Compound; Case; Theory; Nuclear quadrupole coupling constant (NQCC) of gallium-69 [MHz]; ηQ; Atomic spin population (Voronoi partitioning) [electrons]; s-orbital spin population in the atom's PAW sphere [electrons]; p-projected spin magnetization within the atom's PAW sphere [electrons]; Integrated d spin density inside the atomic PAW sphere [electrons]
α-gallium nitride; defect pair of a lithium interstitial and iron incorporated on the gallium sublattice, charge +1, spin 5/2, about Cs symmetry, nucleus: Ga with 4 N at 1.94 to 1.95 Å, 3.19 Å from the atom with the most spin, mean of 2 alike, the higher in isotropic coupling's size of 2 such; DFT-HSE06; -2.94; 0.44; 0.009; 0.002; 0.004; 0.004